Simulation summary

tetragonal Ba<sub>4</sub>SbTe<sub>2</sub>F (I4/mmm) was studied in PBEsol, where its ΔH<sub>f</sub> equals -1.77 eV/atom.
Within AM05, orthorhombic Zr<sub>2</sub>BAs (Cmcm) (remark: doubtful: it includes the strain energy of another functional's geometry) is found to have a ΔH<sub>f</sub> of -0.83 eV/atom.
Within MACE-MPA-0 (machine-learned potential), hexagonal Rh<sub>3</sub>Fe (P6<sub>3</sub>/mmc) (remark: not the ground state) is found to have a ΔH<sub>f</sub> of -0.04 eV/atom.
Within r2SCAN, MoTa2Se4 (C2/m) is found to have a ΔH<sub>f</sub> of -0.66 eV/atom.
Within PBEsol, orthorhombic ordered InAs<sub>0.5</sub>Sb<sub>0.5</sub> (Ima2) is found to have a ΔH<sub>f</sub> of -0.11 eV/atom.
PuTe (Pm-3m) was studied in PBEsol, where its ΔH<sub>f</sub> equals -1.10 eV/atom.
Within PBEsol, rhombohedral Zn<sub>4</sub>Sn<sub>3</sub>S<sub>3</sub>Se<sub>4</sub> (R3m) is found to have a ΔH<sub>f</sub> of -0.42 eV/atom.
Within SCAN, cubic CoCaNaH<sub>6</sub> (F-43m) is found to have a ΔH<sub>f</sub> of -0.51 eV/atom.